Simulation summary

## Ag$_{7}$YF$_{12}$ (P-1)
r2SCAN results
effective hole mass at 16 degrees from the direction perpendicular to the a–c plane: 13 m_e
hole eff. mass (17° from a): 42 m_e

## Ca6ON2F3 (C2/m)
r2SCAN results
m*$_{h}$ (∥ [101]): 3.5 m_e
hole effective mass along b: 9.3 m_e
m*$_{h}$ (∥ [10−1]): 28 m_e